Fe4Co3 (I4/mmm), (001) surface, 9.8 Å film | optPBE-vdW | work function 4.25 eV